{"formula": "Li3ScAs2", "sg": "P-3m1", "case": "on the lattice of Li3YAs2", "xc": "vdW-DF2", "remark": "doubtful: the gap is so narrow that the bands may be crossed or inverted", "calculated smallest direct gap [eV]": 0.670}
{"formula": "cubic TiW", "sg": "Fd-3m, No. 227", "xc": "r2SCAN meta-GGA", "near-Fermi-level density of states (DOS, window half-width ≈ 0.2 eV) [states/eV per atom]": 1.390, "average Fermi velocity [10⁵ m/s]": 4.243}